First-principles data

Calculations on an yttrium–fluorine defect pair (Y_Hf–F_O) in ordered Hf0.5Zr0.5O2 in Pc, monoclinic (polar orthorhombic phase, Hf and Zr in alternate (001) planes, charge +1, spin 1/2, on the O site with 2 Hf and 1 Zr at a mean 2.11 Å, about C1 symmetry, nucleus: F with 1 Y at 2.20 Å, 1 Zr at 2.21 Å, 1 Hf at 2.23 Å and 1 O at 2.41 Å, part of the defect, 3.17 Å from the atom with the most spin) with DFT-HSE06 (remark: a lower, rearranged state exists; in a test radical the isotropic part was over 25% off the all-electron value) yield a smallest-magnitude ¹⁹F HFC tensor principal component of 1.76 MHz, an intermediate-magnitude principal value of the ¹⁹F hyperfine tensor of -1.87 MHz, a principal fluorine-19 hyperfine coupling of greatest magnitude of -3.01 MHz and an A_FC^core(¹⁹F) of 0.04 MHz. Calculations on a fluorine–boron defect pair (F_i–B_Ga) in wurtzite gallium nitride in P6_3mc, hexagonal (charge 0, spin 1/2, about Cs symmetry, nucleus: F with 1 B at 1.38 Å, part of the defect, 2.0 Å from the atom with the most spin) with DFT-HSE06 (remark: in a test radical the isotropic part was over 25% off the all-electron value) yield a smallest-magnitude ¹⁹F HFC tensor principal component of 886 MHz, an intermediate-magnitude principal value of the ¹⁹F hyperfine tensor of 887 MHz, a principal fluorine-19 hyperfine coupling of greatest magnitude of 1196 MHz and an A_FC^core(¹⁹F) of -52.6 MHz. With DFT-HSE06, we obtain for a fluorine–boron defect pair (F_O–B_Si) in sinoite (disilicon dinitride oxide) (charge -1, spin 1/2, about C1 symmetry, nucleus: F with 1 Si at 1.69 Å, part of the defect, 1.69 Å from the atom with the most spin) (remark: this charge is never the stable one; in a test radical the isotropic part was over 25% off the all-electron value) a smallest-magnitude ¹⁹F HFC tensor principal component of 428 MHz, an intermediate-magnitude principal value of the ¹⁹F hyperfine tensor of 441 MHz, a principal fluorine-19 hyperfine coupling of greatest magnitude of 960 MHz and an A_FC^core(¹⁹F) of -111 MHz. With DFT-HSE06, we obtain for a vacancy–fluorine defect pair (V_Zr–F_O) in zircon (ZrSiO4) (charge 0, spin 1/2, about C1 symmetry, nucleus: F with 1 Si at 1.62 Å and 1 Zr at 2.48 Å, part of the defect, 3.17 Å from the atom with the most spin) (remark: this charge is never the stable one; in a test radical the isotropic part was over 25% off the all-electron value) a smallest-magnitude ¹⁹F HFC tensor principal component of -3.15 MHz, an intermediate-magnitude principal value of the ¹⁹F hyperfine tensor of -3.20 MHz, a principal fluorine-19 hyperfine coupling of greatest magnitude of 5.14 MHz and an A_FC^core(¹⁹F) of -0.45 MHz.